{"compound": "anatase-type TiO2 doped with 1 Ti-site Al and 1 O-site F per 8 formula units", "system": "lowest arrangement found, stress-free, space group Cm", "method": "HSE06 on r2SCAN+rVV10 geometries", "remark": "not checked against measurements", "theoretical band gap [eV]": 3.70}
{"compound": "tetragonal (P42/nmc) HfO2 with Zr on 75% of the cation sites, with the dopants filling adjacent cation planes in turn, normal to the polar phase's c axis", "system": "stress-free, Zr24Hf8O64 cell", "method": "HSE06 on r2SCAN+rVV10 geometries", "theoretical band gap (counting any defect levels) [eV]": 5.81}